Computed values

At the r2SCAN level, a (0001) slab of Ti2MoReRh2C3 [R3m] shows an adsorption energy of NH3 calculated with the r²SCAN functional of -1.10 eV and a ΔE_ad(H2O) − ΔE_ad(NH3) from DFT with r²SCAN of 0.51 eV.

At the r2SCAN level, a (010) slab of Ni3Sb [Cmcm] (slab: large) shows an adsorption energy of NH3 calculated with the r²SCAN functional of -0.69 eV.